formula	space group	case	theory	remark	principal ⁷³Ge hyperfine value (smallest in size) [MHz]	principal ⁷³Ge hyperfine value (middle in size) [MHz]	principal ⁷³Ge hyperfine value (largest in size) [MHz]
rutile GeO2	P42/mnm, No. 136	Mn_Ge, charge -1, spin 2, about D2h symmetry, nucleus: Ge with 6 O at 1.81 to 1.92 Å, 3.45 Å from the atom with the most spin, mean of 4 alike	HSE06 hybrid DFT	the isotropic part lacks core polarization	-1.74	-1.79	-2.08